Formula & Space group & System & Functional & Remark & Result \\
\hline
LiPt & P$\bar{6}$m2 & r2SCAN-optimized geometry & r2SCAN+SOC + Boltzmann transport with a constant mean free path & the same calculation in r2SCAN missed its lab check; the mean Hall coefficient's sign depends on the scattering that is assumed; so anisotropic that a polycrystal's value can lie far from the mean & ordinary Hall coefficient for B ∥ a and ω$_{cτ}$ ≪ 1 at 295 K (R$_H$ < 0 for electrons) -1.80 ×10⁻¹⁰ m³/C; initial slope dρ_H/dB of the ordinary Hall resistivity at 295 K for B ∥ c (negative if electron-like) 1.24 ×10⁻¹⁰ m³/C; orientationally averaged weak-field ordinary Hall coefficient at 295 K -0.786 ×10⁻¹⁰ m³/C \\
reaction cyclo[CCCHCHCH]* → CHCHCHCC* on Al-terminated θ-CuAl2(001) & - & - & harmonic transition-state theory on rev-vdW-DF2 & this method missed its lab check on barriers; the surface itself rearranges & 200 °C forward rate constant, log10(k/s⁻¹) -3.9; 300 °C forward rate constant, log10(k/s⁻¹) -0.9; 400 °C forward rate constant, log10(k/s⁻¹) 1.2 \\
3C-SiC (F-43m) with P on 0.926% of the C sites (4.5×10²⁰ cm⁻³) & - & periodic array of neutral dopants, at the undoped r2SCAN lattice, site symmetry -43m & r2SCAN & not checked against measurements & mean bond distance between the phosphorus atom and its first neighbours 2.146 angstrom; off-centre displacement of phosphorus 0.00 angstrom; ⟨d$_{NN}$⟩ of the replaced atom in the pure host 1.887 angstrom \\
Cu on Pt(110) in pseudomorphic registry & - & - & RPBE & the same calculation in r2SCAN+rVV10 missed its lab check on wetting & ΔE$_f$ (ML 1) per atom vs. unstrained bulk metal, negative for wetting -0.48 eV; energy cost per atom of growing monolayer 2 from strain-free bulk metal 0.18 eV; change in surface free energy from the first ML at 0 K, with the metal chemical potential set to the bulk metal -0.68 J/m^2; E$_b$ per atom at 1 ML vs. free atoms (positive = bound) 3.51 eV; energy of the substrate-capped first monolayer relative to the uncapped overlayer, per film atom 0.24 eV \\
Al (aluminum) & Fm$\bar{3}$m & strained along the (100) plane normal, no lateral cell relaxation & r2SCAN & - & stored elastic energy at 1.2% elongation 1.0 meV/atom; stored elastic energy at 3% elongation 6.0 meV/atom; stored elastic energy at 6% elongation 22.2 meV/atom; stored elastic energy at 9% elongation 46.3 meV/atom; stored elastic energy at 12% elongation 76.6 meV/atom; stored elastic energy at 15% elongation 111.5 meV/atom \\
Ga-Zn-O in the amorphous phase (Ga:Zn at. ratio 2:1) & - & O atom (bonded to 2 Ga and 1 Zn; to 1 Ga and 2 Zn without the defect; 3.31 Å from the defect) at interstitial H (charge -1; as a hydroxyl; nearest metals Zn at 2.4 Å, Zn at 2.5 Å, Zn at 2.6 Å, Zn at 2.8 Å and Ga at 2.8 Å) & HSE06 on r2SCAN geometries & such values missed their lab check; a learned potential made the glass; metals trap two of the electrons, and in HSE06 such forms are almost never as stable as charge +1; includes a lasting rearrangement of the glass & ¹⁷O C_Q 5.15 MHz \\
polar orthorhombic (Pca21) HfO2 with La on 6.25% of the cation sites and Mo on 3.12% of the cation sites & - & stress-free, one quasi-random Hf29La2MoO64 cell, uniform polarization reversal through the tetragonal structure & LDA & the same calculation in r2SCAN+rVV10 missed its lab check; real films switch at far lower fields & intrinsic coercive field from the maximum slope of the switching path, forward 12.1 MV/cm; intrinsic switching field from the maximum slope of the energy path, backward 14.0 MV/cm \\
dissociative attachment process e + BHCl$_2$ → H + BCl$_2$⁻ in the gas phase & - & - & B2GP-PLYP-D3(BJ)//ωB97X-D3(BJ) & not checked against measurements & thermochemical reaction threshold ΔE(0 K) 3.16 eV \\
H2 adsorbed on Si(100)-(2×1), with one Cl on each dimer atom & - & coverage 0.85 per nm², intact & RPBE-D3//r2SCAN+rVV10 & not checked against measurements & adsorption energy, defined as E(adsorbate/surface) − E(surface) − E(free adsorbate) -0.06 eV \\
AlN(10$\bar{1}$0) slab whose top Al atoms each carry one NH$_2$ and whose top N atoms each carry one H & - & reaction NH2* + H2S → SH* + NH3 (surface group's replacement), periodic cell with a 0.93 nm² cross section & transition-state theory on rev-vdW-DF2//r2SCAN+rVV10 & not checked against measurements & common logarithm of the reaction rate in s⁻¹ per open site under 1 Torr of reactant gas at 100 °C -9.2; common logarithm of the reaction rate in s⁻¹ per open site under 1 Torr of reactant gas at 200 °C -7.0; common logarithm of the reaction rate in s⁻¹ per open site under 1 Torr of reactant gas at 300 °C -5.5; common logarithm of the reaction rate in s⁻¹ per open site under 1 Torr of reactant gas at 400 °C -4.4; log10 of the rate constant of crossing the barrier in s⁻¹ (from an intermediate, 100 °C) -2.9; log10 of the rate constant of crossing the barrier in s⁻¹ (from an intermediate, 200 °C) 0.3 \\
In-Ga-O in the amorphous phase (In:Ga at. ratio 2:1) & - & O atom (bonded to 3 In and 1 Ga; 3.16 Å from the defect) at an O vacancy (charge 0; the missing O was bonded to 2 In and 1 Ga; nearest metals In at 1.5 Å, In at 1.8 Å, Ga at 1.9 Å, Ga at 3.5 Å and In at 3.6 Å) & LAK on r2SCAN geometries & such values missed their lab check; a learned potential made the glass & ¹⁷O C_Q 1.14 MHz \\
gaseous TaF(NH2) & - & name: amidofluorotantalum & ωB97M-V//ωB97X-D3(BJ) & not checked against measurements; a ground state's spin is unsure & VIE 7.52 eV; adiabatic ionization potential 7.33 eV; vertical electron affinity 0.56 eV; electron affinity (adiabatic) 0.70 eV; first VDE of the corresponding monoanion 1.16 eV \\
amorphous In-Ga-Zn-O (In:Ga:Zn = 4:1:1) & - & O atom (bonded to 3 In and 1 Zn; 2.91 Å from the defect) at an O vacancy holding one H (charge +1; as H on metal; the missing O was bonded to 2 In and 1 Ga; nearest metals In at 2.0 Å, In at 2.2 Å, Ga at 2.9 Å, In at 3.3 Å and In at 3.9 Å) & HSE06 on r2SCAN geometries & such values missed their lab check; a learned potential made the glass; includes a lasting rearrangement of the glass & ¹⁷O C_Q 2.91 MHz \\
α-aluminium oxide & - & hydrogen on the oxygen site, q = +1 & HSE06 & - & hydrogen–aluminum distance for the 2 closest aluminum neighbors 1.91 angstrom; spring constant along the H–Al axis for each of the 2 nearest Al atoms -0.1 eV/Å²; d(H–Al) for the 3rd–4th nearest Al atoms 2.16 angstrom; spring constant for stretching between hydrogen and the 3rd to 4th closest aluminum atoms -1.3 eV/Å² \\
amorphous In2O3 & - & O atom (of a hydroxyl; neighbours In at 2.17 Å (which has 6 O), In at 2.35 Å (6 O); H at 0.995 Å; 0.99 Å from the defect) at interstitial H (charge +1; as a hydroxyl; nearest metals In at 2.4 Å, In at 2.4 Å, In at 2.8 Å, In at 2.9 Å and In at 3.3 Å) & r2SCAN with half a core hole & such values missed their lab check; a learned potential made the glass & ΔE$_{onset}$ (O K-edge XAS, relative to the same atom without the defect) 1.72 eV; O K-edge XAS spectral centroid relative to that of the same atom in the absence of the defect 2.04 eV \\
Ir(EtCp) adsorbed on Ir(111) & - & - & rev-vdW-DF2 & - & net charge of the adsorbed species by Bader analysis 0.30 e; adsorbate-induced work function change, one adsorbate per 1.03 nm² -1.42 eV; maximum harmonic vibrational wavenumber of the adsorbate 3156 cm⁻¹ \\
amorphous In-Ga-Zn-O (In:Ga:Zn = 2:2:1) & - & O atom (neighbours Ga at 1.87 Å (which has 4 O), Ga at 1.95 Å (5 O), In at 2.16 Å (5 O), Zn at 2.24 Å (6 O)), defect-free, melt-quenched sample 3, broadened by 1 eV, energy scale aligned to the experimental peak of ZnO & LAK with a full core hole on r2SCAN geometries & such values missed their lab check; a learned potential made the glass & O K-edge onset energy (σ = 0.25 Mb) 532.29 eV; spectral centroid E$_c$ of the oxygen K-edge absorption in the range 528 to 548 eV 538.81 eV; photon energy of the 1st of 3 absorption maxima at the oxygen K edge 535.4 eV; position of the 2nd of 3 oxygen K-edge absorption peaks 540.5 eV; oxygen K-edge NEXAFS peak position (3rd peak out of 3) 545.3 eV \\
amorphous In-Ga-Zn-O (In:Ga:Zn = 1:3:2) & - & In atom (neighbours O at 2.12, 2.16, 2.22, 2.24 and 2.35 Å; nearest metal Zn at 3.05 Å; 1.95 Å from the defect) with the most spin in its sphere at an O vacancy (charge +1; the missing O was bonded to 1 In and 2 Zn; nearest metals In at 2.0 Å, Zn at 2.0 Å, Zn at 2.5 Å, In at 3.4 Å and In at 3.4 Å) & LAK on r2SCAN geometries & a learned potential made the glass; this form is never the stable one in HSE06 & integrated s spin density within the atom's PAW sphere 0.109 electrons; p-orbital spin population in the atom's PAW sphere 0.079 electrons; n$_d$↑ − n$_d$↓ in the atom's PAW sphere 0.007 electrons \\
interstitial H in amorphous Ga-Zn oxide (Ga:Zn = 1:2) & - & 156-atom sample no. 3 & HSE06 + transition-state theory with r2SCAN prefactors & a learned potential made the glass; the activation energy is too high, to judge by measurements & log₁₀ D$_q$ (cm² s⁻¹), q = +1, at 100 °C -18.9; log₁₀ D$_q$ (cm² s⁻¹), q = +1, at 200 °C -15.0; log₁₀ D$_q$ (cm² s⁻¹), q = +1, at 300 °C -12.5; log₁₀ D$_q$ (cm² s⁻¹), q = +1, at 400 °C -10.8 \\
CCCHCCHO* dissociation to CCCHCCO* + H* at the (111) surface of copper & - & - & optB88-vdW//rev-vdW-DF2 & not checked against measurements & reaction energy for separately adsorbed reactants and products 0.57 eV \\
Zr$_2$Al & I4/mcm & no grain boundaries, completely diffuse surface scattering, orientation average & RPBE + a Boltzmann size-effect model & not checked against measurements; its bulk resistivity comes from a calculation that missed its lab check & square-wire resistivity at 295 K and 5 nm linewidth 77.9 μΩ·cm; square-wire resistivity at 295 K and 10 nm linewidth 64.4 μΩ·cm; square-wire resistivity at 295 K and 20 nm linewidth 58.1 μΩ·cm; square-wire resistivity at 295 K and 50 nm linewidth 54.5 μΩ·cm \\
RuOF adsorbed on O-precovered Ru(0001) with 7.9 O atoms per nm² & - & simulation cell of 1.02 nm² in the surface plane & optB88-vdW//rev-vdW-DF2 & the same calculation in rev-vdW-DF2 missed its lab check on clean surfaces & energy of adsorption (negative = exothermic) -3.69 eV; shift in adsorption energy vs. the clean surface (positive if weaker) 1.22 eV \\
amorphous InGaZnO4 & - & O atom (bonded to 2 In and 2 Zn; 3.53 Å from the defect) at interstitial H (charge +1; as a hydroxyl; nearest metals In at 2.6 Å, Ga at 2.7 Å, Zn at 2.7 Å, Zn at 2.8 Å and Ga at 3.0 Å) & r2SCAN & such values missed their lab check; a learned potential made the glass & ¹⁷O C_Q 1.81 MHz; quadrupolar asymmetry parameter η$_Q$ 0.52 \\
dissociation of adsorbed AlHF into AlH* and F* on Al-terminated RuAl(100) & - & - & harmonic transition-state theory on rev-vdW-DF2 & this method missed its lab check on barriers & 200 °C forward rate constant, log10(k/s⁻¹) 7.0; 300 °C forward rate constant, log10(k/s⁻¹) 8.0; 400 °C forward rate constant, log10(k/s⁻¹) 8.8; log10 of the site-normalized backward rate constant in s⁻¹ at unit coverages, 300 °C 9.9 \\